{"compound": "O interstitial near the amorphous HfO₂/amorphous InGa₃Zn₂O₈ interface", "system": "0.1 Å deep in amorphous HfO₂ measured from interface 2, +2 state with 1 Hf and 2 O neighbours, -2 state with 2 Hf and 1 In neighbours", "method": "hybrid DFT (HSE06)", "remark": "one site in one model", "total spin magnetization in charge state +1 [μ_B]": 1, "closest-neighbor bond length of the O atom, to another O, charge state +1 [angstrom]": 1.289, "net atomic charge on the O atom from IAO population analysis, charge state +1 [e]": -0.17, "peak single-atom spin from Hirshfeld population analysis, on O, in the +1 charge state [μ_B]": 0.47}
{"compound": "one C atom on suspended h-BN monolayer with a four-atom hole around a removed N and its three neighbours, 6 rim dangling bonds each capped by one H", "system": "at the landing position", "method": "r2SCAN+rVV10", "remark": "bonds of the sheet break open", "net magnetic moment [μ_B]": 0.00}
{"compound": "interstitial O near the interface of monoclinic HfO2(001) on amorphous SiO2", "system": "0.1 Å into the amorphous SiO2 from interface 2, bonded to 2 Si at charge 0, bonded to 2 Si at charge -2", "method": "hybrid DFT (HSE06)", "remark": "one site in one model; the defect moves or rebonds away from this site; its depth differs with its charge", "total spin magnetization in charge state -1 [μ_B]": 1, "closest-neighbor bond length of the O atom, to Si, charge state -1 [angstrom]": 1.607, "net atomic charge on the O atom from IAO population analysis, charge state -1 [e]": -0.91, "peak single-atom spin from Hirshfeld population analysis, on O, in the -1 charge state [μ_B]": 0.89}
{"compound": "interstitial hydrogen near the GeO₂/Ge(110) heterointerface", "system": "within amorphous GeO₂, 5.6 Å off interface 2, attached to 1 O in charge state q = +1, to 1 O in charge state q = -1", "method": "hybrid DFT (HSE06)", "remark": "one site in one model; its rebonding leaves an atom further out short of a bond; the H stays a proton, with its electrons on the stack's own atoms", "total spin magnetization in charge state 0 [μ_B]": 1, "closest-neighbor bond length of the H atom, to O, charge state 0 [angstrom]": 0.970, "net atomic charge on the H atom from IAO population analysis, charge state 0 [e]": 0.39, "peak single-atom spin from Hirshfeld population analysis, on Ge, in the 0 charge state [μ_B]": 0.46}
{"compound": "V_As near the interface of coherently strained In₀.₅Al₀.₅As on In₀.₅Ga₀.₅As(001)", "system": "z = 9.5 Å into In₀.₅Ga₀.₅As, with z = 0 at interface 2, site surrounded by 2 Ga and 2 In nearest neighbours", "method": "hybrid DFT (HSE06)", "remark": "one site in one model", "total spin magnetization in charge state +1 [μ_B]": 0.00, "closest In–In distance across the vacancy at charge +1 [angstrom]": 3.05}
{"compound": "O vacancy in the interfacial region between Al₂O₃ and the In-terminated InP(001) substrate", "system": "5.8 Å into the amorphous Al2O3 from interface 2, the lower cation-terminated (001) face of InP against Al2O3, at a site bonded to 3 Al", "method": "hybrid DFT (HSE06)", "remark": "one site in one model", "total spin magnetization in charge state +1 [μ_B]": 1, "closest Al–Al distance across the vacancy at charge +1 [angstrom]": 3.11, "peak single-atom spin from Hirshfeld population analysis, on Al, in the +1 charge state [μ_B]": 0.35}
{"compound": "O added to a regular Si-Si bond near the interface of SiO₂ on unstrained Si₀.₂₅Ge₀.₇₅(001)", "system": "0.7 Å deep in Si₀.₂₅Ge₀.₇₅, measured from interface 2", "method": "hybrid DFT (HSE06)", "remark": "one site in one model; its rebonding leaves an atom further out short of a bond", "total spin magnetization in charge state -2 [μ_B]": 0.00, "closest-neighbor bond length of the O atom, to Si, charge state -2 [angstrom]": 1.635, "net atomic charge on the O atom from IAO population analysis, charge state -2 [e]": -0.90}
{"compound": "interstitial O at the interface between SiO₂ and Si₀.₇₅Ge₀.₂₅(001) strained to the Si lattice", "system": "1.7 Å into the Si₀.₇₅Ge₀.₂₅ from interface 1, 3 Si neighbours at charge +2, 2 Si at charge 0", "method": "hybrid DFT (HSE06)", "remark": "one site in one model", "total spin magnetization in charge state 0 [μ_B]": 0.00, "closest-neighbor bond length of the O atom, to Si, charge state 0 [angstrom]": 1.640, "net atomic charge on the O atom from IAO population analysis, charge state 0 [e]": -0.91}
{"compound": "a Si dangling bond (backed by two O and one Si) with Al in place of the Si near the interface of SiO2 on Si(001) (model 2)", "system": "0.9 Å into the amorphous SiO2 from interface 1", "method": "hybrid DFT (HSE06)", "remark": "one site in one model; the defect moves or rebonds away from this site", "total spin magnetization in charge state -2 [μ_B]": 0.00, "closest-neighbor bond length of the Al atom, to O, charge state -2 [angstrom]": 1.744, "net atomic charge on the Al atom from IAO population analysis, charge state -2 [e]": 1.14}
{"compound": "Ge on Si's site near the interface of HfO2/SiO2 on Si(001)", "system": "0.7 Å into the amorphous SiO2 from interface 2, the first interface of SiO2 with HfO2, at a site bonded to 4 O", "method": "hybrid DFT (HSE06)", "remark": "one site in one model", "total spin magnetization in charge state -1 [μ_B]": 1, "closest-neighbor bond length of the Ge atom, to O, charge state -1 [angstrom]": 1.790, "net atomic charge on the Ge atom from IAO population analysis, charge state -1 [e]": 1.20, "peak single-atom spin from Hirshfeld population analysis, on Ge, in the -1 charge state [μ_B]": 0.44}
{"compound": "defect complex of C_O and H near the interface of amorphous Al₂O₃ on amorphous InGaZnO₄", "system": "at a depth of 1.2 Å in amorphous InGaZnO₄ from interface 1", "method": "hybrid DFT (HSE06)", "remark": "one site in one model", "total spin magnetization in charge state +3 [μ_B]": 0.00}
{"compound": "interstitial O near the interface of amorphous La2O3 on amorphous SiO2", "system": "4.4 Å into the amorphous La2O3 from interface 1, bonded to 2 La + 1 Si at charge +2, bonded to 2 La + 1 Si at charge -2", "method": "hybrid DFT (HSE06)", "remark": "one site in one model; the defect moves or rebonds away from this site; its depth differs with its charge", "total spin magnetization in charge state +2 [μ_B]": 0.00, "closest-neighbor bond length of the O atom, to Si, charge state +2 [angstrom]": 1.592, "net atomic charge on the O atom from IAO population analysis, charge state +2 [e]": -0.88}
{"compound": "a Ga dangling bond (backed by three N) with added Br near the interface of SiO2 on the polar faces of GaN", "system": "0.7 Å into the GaN from interface 1, the Ga face, (0001), of GaN against SiO2", "method": "hybrid DFT (HSE06)", "remark": "one site in one model; the passivant doesn't stay bonded at the defect; the defect moves or rebonds away from this site", "total spin magnetization in charge state 0 [μ_B]": 0.00, "closest-neighbor bond length of the Br atom, to Ga, charge state 0 [angstrom]": 2.402, "net atomic charge on the Br atom from IAO population analysis, charge state 0 [e]": -0.02}
{"compound": "one F atom on defective freestanding ML h-BN (single V_N)", "system": "penetration transition state, optimized defect has two distinct faces, one denoted upper", "method": "r2SCAN+rVV10", "net magnetic moment [μ_B]": 0.00, "μ_anti,max (PAW sphere) [μ_B]": 0.37, "largest absolute atomic moment inside the PAW augmentation sphere [μ_B]": 0.37}
{"compound": "Ti adatom on a freestanding TiS₃ monolayer", "method": "hybrid DFT (HSE06)", "remark": "the same atoms are lower as another defect; such sites, shapes and spins missed their lab check", "M_tot (spin only, q = +2) [μ_B]": 0.0, "M_tot (spin only, q = +1) [μ_B]": 1}
{"compound": "Ga on As's site near the interface of Al2O3 on As-terminated GaAs(001)", "system": "9.4 Å into the GaAs from interface 2, the lower As-terminated (001) face of GaAs against Al2O3, at a site bonded to 4 Ga", "method": "hybrid DFT (HSE06)", "remark": "one site in one model", "total spin magnetization in charge state +1 [μ_B]": 1, "closest-neighbor bond length of the Ga atom, to another Ga, charge state +1 [angstrom]": 2.417, "net atomic charge on the Ga atom from IAO population analysis, charge state +1 [e]": -0.01, "peak single-atom spin from Hirshfeld population analysis, on Ga, in the +1 charge state [μ_B]": 0.23}
{"compound": "O vacancy near the interface of a-Al₂O₃ on In₂O₃(001) in the bixbyite (Ia-3) structure", "system": "distance to interface 2 = 5.1 Å, in a-Al₂O₃, Al coordination number 3", "method": "hybrid DFT (HSE06)", "remark": "one site in one model; the defect moves or rebonds away from this site", "total spin magnetization in charge state +2 [μ_B]": 0.00, "closest Al–Al distance across the vacancy at charge +2 [angstrom]": 3.09}
{"compound": "interstitial C near the interface of SiO2 on 4H-SiC(1-100)", "system": "5.1 Å into the amorphous SiO2 from interface 2, bonded to 1 O + 1 Si at charge +2, bonded to 1 O + 2 Si at charge -2", "method": "hybrid DFT (HSE06)", "remark": "one site in one model; its depth differs with its charge", "total spin magnetization in charge state -2 [μ_B]": 0.00, "closest-neighbor bond length of the C atom, to O, charge state -2 [angstrom]": 1.448, "net atomic charge on the C atom from IAO population analysis, charge state -2 [e]": -0.82}
{"compound": "interstitial H near the interface of amorphous Al2O3 on SnO(001)", "system": "on the a-Al₂O₃ side, 0.4 Å from interface 1, bonds: 1 O at charge +1, 1 Sn at charge -1", "method": "HSE06+D3(BJ)", "remark": "one site in one model", "total spin magnetization in charge state +1 [μ_B]": 0.00, "closest-neighbor bond length of the H atom, to O, charge state +1 [angstrom]": 0.983, "net atomic charge on the H atom from IAO population analysis, charge state +1 [e]": 0.37}
{"compound": "one B atom on suspended h-BN monolayer with 6 O atoms substituted at the rim of a four-atom vacancy made of one N and its three neighbours", "system": "at the landing position", "method": "RPBE-D3(0) on r2SCAN+rVV10 geometries", "remark": "bonds of the sheet break open", "net magnetic moment [μ_B]": 1}
{"compound": "an O vacancy with added H and F near the interface of Si4O5N2 on Si(001)", "system": "0.3 Å into the amorphous Si4O5N2 from interface 1", "method": "hybrid DFT (HSE06)", "remark": "one site in one model", "total spin magnetization in charge state +2 [μ_B]": 0.00}
{"compound": "a Ga dangling bond (backed by three N) with added O near the interface of Al2O3 on Al0.25Ga0.75N(0001)", "system": "0.8 Å into the Al0.25Ga0.75N from interface 1, the Ga face, (0001), of Al0.25Ga0.75N against Al2O3", "method": "hybrid DFT (HSE06)", "remark": "one site in one model; the passivant also bonds to other atoms", "total spin magnetization in charge state +1 [μ_B]": 0.00, "closest-neighbor bond length of the O atom, to N, charge state +1 [angstrom]": 1.499, "net atomic charge on the O atom from IAO population analysis, charge state +1 [e]": -0.50}
{"compound": "N vacancy plus F close to the interface between Si₃N₄ and a polar face of GaN", "system": "Ga-face (0001) GaN/a-Si₃N₄ interface 1, 1.2 Å into the Si₃N₄", "method": "hybrid DFT (HSE06)", "remark": "one site in one model", "total spin magnetization in charge state +2 [μ_B]": 0.00, "closest-neighbor bond length of the F atom, to Si, charge state +2 [angstrom]": 1.676, "net atomic charge on the F atom from IAO population analysis, charge state +2 [e]": -0.47}
{"compound": "interstitial H defect in the near-interface region of an amorphous HfO₂/monolayer WS₂ stack", "system": "z = 4.3 Å into a-HfO₂ (z = 0 at interface 1), bonding neighbors: q = +1, 1 Hf + 1 O, and q = -1, 2 Hf", "method": "HSE06+D3(BJ)", "remark": "one site in one model", "total spin magnetization in charge state 0 [μ_B]": 1, "closest-neighbor bond length of the H atom, to Hf, charge state 0 [angstrom]": 2.268, "net atomic charge on the H atom from IAO population analysis, charge state 0 [e]": 0.00, "peak single-atom spin from Hirshfeld population analysis, on H, in the 0 charge state [μ_B]": 0.36}